With r²SCAN, we obtain for MAX-phase GaTi₂N a strain ε of the best symmetry-retaining coincidence lattice with ZnO(0001) of 6.5 %, a MCIA on ZnO(0001) (mismatch ≤ 2%) of 145 Å², a misfit strain for the best simple symmetry-preserving match to ZnO(0001) of 7.9 % and a strain ε at the optimal simple lattice match with ZnO(0001) of 7.9 %.